Zn2Ge3O8 in C2/m | DFT-r2SCAN (remark: doubtful) | hole effective mass (harmonic mean over directions): 1.602 mₑ
Co5Al2In in Cmmm | DFT-r2SCAN | density of states N(E) averaged over approximately EF ± 0.2 eV: 0.347 states/eV per atom | spin polarization around the Fermi energy: 7.44 % | maximum local spin moment: 2.156 Bohr magnetons
V5Se4 in I4/m | DFT-PBEsol | enthalpy of formation: -0.72 eV/atom
PbTiAs2O8 in C2/m, cell parameters taken from BaTiAs2O8 | TASK | strong-absorption onset (α = 10 μm⁻¹): 4.185 eV | reflectance (589 nm): 10.03 % | n(589 nm): 1.927 | 589 nm extinction coefficient: 0.000 | n(193 nm): 2.148 | 193 nm extinction coefficient: 0.554
Hg2MgSeTe2 in P3m1 | PBE0 | calculated Eg: 1.13 eV
Sc2AuGa3 in P3m1, +5.4% shear strain between [0001] and [11-20] | PET-MAD-S 1.6 (machine-learned potential) | E_strain: 10.48 meV per atom | shearing stress: 3.366 GPa
C6H8O4 in P1, at 2 GPa | HSE06+D3 (remark: doubtful) | hole effective mass (harmonic mean over directions): 4.036 mₑ
Mo4AlRuN2 in P-6m2 | MS1 | density of states N(E) averaged over approximately EF ± 0.2 eV: 0.614 states/eV per atom
CoAg2Cu2 in I4/mmm, -1% (001) biaxial strain | DFT-PBEsol | calculated Eg: 0.00 eV
BaLaFe2O5 in P4/mmm, spins alternating (001) planes | MS-B86bl | magnetic moment: 0.02 μB per atom
BeCdHgSe3 in P3m1, -0.5% biaxial strain in the (0001) plane | PET-OMat-S (machine-learned potential) | volume: 25.6 Å³ per atom
BaRhF6 (barium hexafluoridorhodate(IV)) in R-3m | DFT-r2SCAN | volume: 14.4 Å³ per atom
MgZnO2 in P3m1 | DFT-r2SCAN | calculated density: 4.273 g/cm3 | mean nearest-neighbor separation: 1.971 Å | unit-cell parameter a: 3.262 Å | lattice parameter c: 5.130 Å | smallest separation between any zinc atom and another atom: 1.982 Å
Co3PO8 in R-3m, at 20 GPa | DFT-r2SCAN | reflectance (589 nm): 21.74 % | n(589 nm): 2.739 | 589 nm extinction coefficient: 0.141 | n(193 nm): 1.224 | 193 nm extinction coefficient: 1.656
Gd9ZnGa2 in Cmmm | DFT-r2SCAN | magnetic moment: 6.04 μB per atom
Cu5InF8 in C2/m | DFT-PBEsol (remark: doubtful: it relaxed to a cell whose proportions differ from the given one's by over 8%) | hole effective mass (harmonic mean over directions): 5.482 mₑ
C12H12Cl4AuN2 in P-1, at 1.5 GPa | r2SCAN+D3(BJ) | longest C–neighbour distance in the first coordination sphere: 1.441 Å | volume change: -7.246 %
MoWSi4 in P4/nmm, +2% biaxial strain in the (001) plane | DFT-PBEsol | calculated Eg: 0.00 eV
CoPd4Zn in P4/mmm | rVV10 (remark: without LO-TO splitting) | highest Γ-point phonon frequency: 222 cm-1
SOI2 in P2_1/m, cell parameters taken from SOBr2 | v2-sregTM | calculated smallest direct gap: 1.080 eV
MgZn2O3 in P3m1, uniaxial [11-20] strain of +1.2% | DFT-r2SCAN | unit-cell parameter a: 3.248 Å | lattice parameter c: 15.43 Å | calculated density: 4.744 g/cm3 | mean nearest-neighbor separation: 1.972 Å | minimum distance from Mg to its nearest neighbors: 1.960 Å | longest Mg–neighbour distance in the first coordination sphere: 1.983 Å
EuAgSF in P4/nmm | SevenNet-0 (machine-learned potential) (remark: without LO-TO splitting) | highest Γ-point phonon frequency: 284 cm-1
Te2Se in R3m | PET-OMat-S+D3(BJ) (machine-learned potential) | volume: 29.4 Å³ per atom
CaFeSn2 in Cmcm | mBEEF | density of states N(E) averaged over approximately EF ± 0.2 eV: 0.563 states/eV per atom | maximum local spin moment: 2.319 Bohr magnetons
Ba3S in Cmme | MACE-MPA-0 (machine-learned potential) | enthalpy of formation: -0.79 eV/atom
VNi2Ga in P4/mmm | DFT-PBEsol (remark: without LO-TO splitting) | highest Γ-point phonon frequency: 283 cm-1
Sr2DyBiO6 in Fm-3m, at 4 GPa | MACE-MPA-0 (machine-learned potential) | volume: 15.3 Å³ per atom
MgAgAs-type TiPtGe, uniaxial [110] strain of +1.5% | TASK | hole effective mass (harmonic mean over directions): 0.565 mₑ
Mn4Co8SnPb3 in Pm-3m, -0.8% uniaxial strain along [001] | DFT-PBEsol | volume: 13.3 Å³ per atom
BiSbS4 in P1, P1 order with 60% unlike pairs | evGW@r2SCAN (remark: doubtful: the step to a band edge, which was taken from another method's bands, may not hold here) | calculated Eg: 1.45 eV
Zr3Co4Si4 in Immm, -2.4% (001) biaxial strain | DFT-PBEsol | volume: 13.3 Å³ per atom
SrAu2Ga2 in P4/nmm, at 2 GPa | DFT-r2SCAN | volume change: -2.371 %